Calculations on Ag2MgSiTeS3 (Cm) with DFT-r2SCAN yield a formation energy from the elements of -0.64 eV per atom.
With DFT-r2SCAN, we obtain for Ca2N2Pt (Immm, no. 71) a formation energy from the elements of -0.72 eV per atom.
Calculations on Cd5Na3 (I-4m2, no. 119) with r2SCAN+rVV10 yield a formation energy from the elements of -0.06 eV per atom.
With DFT-r2SCAN, we obtain for AlLiS2 (I-42d, no. 122) a formation energy from the elements of -1.47 eV per atom.
With DFT-r2SCAN, we obtain for Li4Nb3O12Te (P1, no. 1) a formation energy from the elements of -2.42 eV per atom.
Calculations on HfNTa2 (P4/nmm, no. 129) with DFT-PBEsol yield a formation energy from the elements of -0.90 eV per atom.
Calculations on ε-Au3In with DFT-PBEsol yield a formation energy from the elements of -0.14 eV per atom.
With r2SCAN+U, we obtain for O5PaV (Pma2, no. 28) a formation energy from the elements of -3.15 eV per atom.
Calculations on Ba2Ta5O9 (P4/mmm) with DFT-r2SCAN yield a formation energy from the elements of -2.83 eV per atom.
With DFT-r2SCAN, we obtain for CHg2Th3 (Cmmm, no. 65) a formation energy from the elements of -0.39 eV per atom.
Measurements on La2O9W2 (P-1) find a formation enthalpy of -3707 kJ/mol. With DFT-r2SCAN, we obtain for triclinic La2O9W2 a formation energy from the elements of -3.03 eV per atom.
With r2SCAN+U, we obtain for CaCu2O4 (I41/amd, no. 141) a formation energy from the elements of -1.35 eV per atom.
With DFT-r2SCAN, we obtain for Al3MnNi4 (R-3m, no. 166) a formation energy from the elements of -0.58 eV per atom.
Calculations on Sc2BeSi3 (Fmmm) with DFT-r2SCAN yield a formation energy from the elements of -0.59 eV per atom.
Experimentally, Ni3P (I-4) has a formation enthalpy of -50.2 kcal/mol (298 K). With DFT-r2SCAN, we obtain for nickelphosphide (Ni3P) a formation energy from the elements of -0.44 eV per atom.
Calculations on AlFeSc (Amm2, no. 38) with DFT-r2SCAN yield a formation energy from the elements of -0.37 eV per atom.